Computed values

| crystal | space group | method | elastic stiffness c13 [GPa] | elastic stiffness c33 [GPa] | elastic stiffness c44 [GPa] | isotropic Poisson ratio (VRH) | longitudinal sound velocity vl (polycrystalline) [km s⁻¹] | transverse sound velocity vt of the polycrystalline aggregate [km s⁻¹] |
|---|---|---|---|---|---|---|---|---|
| GaLi2Ba | R-3m | vdW-DF-C09 | 11.69 | 30.28 | 8.17 | 0.305 | 3.182 | 1.684 |